formula	space group	system	theory	remark	result	experiment
Al4N2PAs	Pm	-	WC	-	electronic density of states near the Fermi level (within about 0.2 eV) 0.082 states/eV per atom	-
MgBeZn2Se4	R3m	-	r2SCAN0	-	calculated electronic band gap 3.93 eV	-
Sb2O3	P21/c	-2.4% biaxial strain in the (010) plane	GW (G₀W₀@HSE06)	-	calculated minimum direct band gap 3.911 eV	unstrained Sb2O3 (orthorhombic, Pccn): optical gap = 3.3 eV
Au2GeSe3	Imm2	-	PET-MAD-S 1.6 (machine-learned potential)	-	arithmetic mean of the Voigt and Reuss shear moduli 8.65 GPa; Young's modulus (Voigt–Reuss–Hill average) 24.29 GPa; Voigt-Reuss-Hill Poisson ratio ν_VRH 0.405; longitudinal sound velocity v_l (polycrystalline) 2.636 km/s; isotropic aggregate V_S 1.054 km/s; Debye temperature derived from elastic moduli 121.5 K	-
CsMgBeBr5	P1	-	DFT (PBEsol)	doubtful	hole effective mass (harmonic mean over directions) 1.490 m0	-
LiYS2	I-42d	-	r2SCAN meta-GGA	doubtful	hole effective mass (harmonic mean over directions) 2.267 m0	-
A15 V3Pt	Pm-3n	+1.6% biaxial strain in the (001) plane	MEAM (force field)	-	elastic strain energy 6.710 meV atom⁻¹; mean biaxial stress (tension positive) 4.677 GPa	-
Be4IrIn	F-43m	-	r2SCAN meta-GGA	-	average volume per atom 10.7 Å³/atom	-
AlB3As4	R3m	under 10 GPa	DFT (PBEsol)	-	average volume per atom 14.4 Å³/atom	-
SrGa2Si2	P-3m1	-	HSE06 hybrid DFT	-	electronic density of states near the Fermi level (within about 0.2 eV) 0.102 states/eV per atom	-
InBiS	P2_1/m	-	DFT-LDA	-	average volume per atom 27.5 Å³/atom	-
La2AsTe	R3m	-	DFT (PBEsol)	-	average volume per atom 30.8 Å³/atom	-